Task: estimate the r²SCAN result for an O atom (bonded to 2 In, 1 Ga and 1 Zn; 2.66 Å from the defect) at an O vacancy (charge +2; the missing O was bonded to 3 In and 1 Ga; nearest metals In at 2.0 Å, Ga at 2.2 Å, In at 2.4 Å, In at 2.8 Å and Zn at 3.5 Å) in InGaZnO4 in a low-density amorphous state at 4.75 g/cm³ (remark: such values missed their lab check; a learned potential made the glass).
Answer: oxygen-17 quadrupolar coupling C_Q -1.74 MHz and η (EFG) 0.83